crystal; symmetry; system; method; remark; result
interstitial Al in amorphous Al2SiO5; -; charge state +1, ground-state site in each structural model, averaged over models; r²SCAN; "this method missed its lab check; a learned potential made the glass"; shortest interatomic distance from Al 1.75 Å
Sb substituting for Ga in free-standing monolayer GaS; -; -; r2SCAN+rVV10; not checked against measurements; formation energy of the neutral defect relative to solid Sb and solid Ga 2.96 eV
(101) surface of anatase TiO2, initially clean, following adsorption of 7.8 HCl nm⁻²; -; periodic surface cell, 1.16 nm² in area; r2SCAN+rVV10; -; "mean net atomic charge (Bader) of added Cl with 1 Ti neighbours -0.58 e; mean Cl-Ti bond length for added Cl bonded to 1 Ti 2.287 Å"
cubic copper (Cu); Fm-3m; cleavage through a sheet of Bi on Cu sites in the (111) plane, 4.52 Bi atoms/nm² (1 per 4 primitive surface cells), charge-neutral supercell, cleaved between atomic layers 2.06 Å apart; r²SCAN; the guests by themselves already part the crystal; "rigid decohesion energy at an opening of 0.25 Å 0.079 J/m²; rigid decohesion energy at an opening of 0.45 Å 0.195 J/m²; rigid decohesion energy at an opening of 0.53 Å 0.245 J/m²; rigid decohesion energy at an opening of 0.65 Å 0.321 J/m²; rigid decohesion energy at an opening of 0.9 Å 0.466 J/m²; rigid decohesion energy at an opening of 1.4 Å 0.686 J/m²"